Computed values

formula  space group  system  method  remark  result
monoclinic As4 Si2 Sr3  C2/c, no. 15  point defect Se<sub>As</sub>, site (0.24, 0.43, 0.25), multiplicity 8, Wyckoff letter f  DD-RSH-CAM  -  transition level above valence band (+1/0) 1.56 eV; transition level below conduction band (+1/0) 0.03 eV
monoclinic HfO2  P21/c  N on O's site next to Ti on Hf's site  HSE06 hybrid DFT  the host may rearrange around N_O–Ti_Hf(+5)  transition level above valence band (+5/+3) 0.82 eV; transition level below conduction band (+5/+3) 4.87 eV
rhombohedral barium titanium oxide  -  point defect O<sub>i</sub>  r2SCAN with HSE06 band edges  further charges may be stable  transition level above valence band (+1/0) 0.95 eV; transition level below conduction band (+1/0) 3.01 eV; transition level above valence band (0/-2) 2.77 eV; transition level below conduction band (0/-2) 1.20 eV
hexagonal NaPO<sub>3</sub>NH<sub>3</sub> (sodium hydrogen phosphoramidate)  P6<sub>3</sub>, no. 173  point defect F<sub>O</sub>  HSE06 hybrid DFT  -  transition level above valence band (+1/-1) 4.72 eV; transition level below conduction band (+1/-1) 2.35 eV